| compound | space group | system | theory | E_vac − E_CBM [eV] |
|---|---|---|---|---|
| Ga2NP(11-20) slab | P3m1, no. 156 | 7.0 Å film | r²SCAN+D4 | 4.08 |